Computed values

Formula, Space group, Theory, Result
zircon-type YAsO4, I41/amd, r²SCAN shifted to the HSE06 gap, optical absorption edge at 1 μm⁻¹ (direct transitions only) 6.49 eV; calculated absorption onset relative to the band gap 0.38 eV; optical absorption edge at 10 μm⁻¹ (direct transitions only) 7.28 eV; α_dir(589 nm) 0.00 per μm; ideal solar cell efficiency for a 0.5 μm thick absorber with direct absorption only 0.0 %
Y2Pt4Ga3Al, P-4m2, r²SCAN, position of the reflectivity dip 420 nm; reflectance at the dip 34 %